Computed values

[RPBE//rev-vdW-DF2] decomposition of surface-bound MoBr₄ to surface-bound MoBr₃ and Br on Si-terminated Mo₃Si(110) bearing an Br precoverage of 7.4 per nm², supercell area of 1.35 nm² (remark: it binds differently on the clean surface): energy of the transition state less that on the clean surface, both relative to the gas = 6.37 eV
[HSE06 band edges on the r2SCAN+rVV10 line-up] Mo/o-HfO₂/Mo stack in short circuit ((001)-oriented Pca2_1 film, (110)-oriented metal), 8 cation planes thick, bcc Mo strained to fit the film, abrupt single-domain model, polarization counted from cubic fluorite, with 1/2 O added and 1/2 H added for each outermost cation at its top interface, polarized away from the top interface (remark: this method missed its lab check): electron barrier (interface that the polarization points away from) = 2.39 eV, electron barrier (interface that the polarization points toward) = 2.79 eV, hole barrier (interface that the polarization points away from) = 3.76 eV, hole barrier (interface that the polarization points toward) = 3.35 eV
[ωB97M-V/SMD//B3LYP-D4 with no outer waters] [Ga(C₉H₆NO)(H₂O)₄]²⁺ complex in water, octahedral, singlet, ligand bound by 1 phenolic O and 1 ring N; ligand, in any protonation state: 8-hydroxyquinolinate: intrinsic atomic orbital charge on Ga = 1.34 e, intrinsic atomic orbital charge on the 8-hydroxyquinolinate ligand = -0.30 e, mean intrinsic atomic orbital charge per water ligand = 0.24 e, intrinsic atomic orbital charge on the most positive H = 0.454 e
[binary-encounter-Bethe (BEB) theory on Hartree-Fock orbitals with an ωB97M-V threshold] gaseous Ti(OMe)4(NHMe2), name: (dimethylamine)tetramethoxotitanium (remark: not checked against measurements): peak total electron-impact ionization cross section = 28.6 Å², electron energy at the peak of the ionization cross section = 84 eV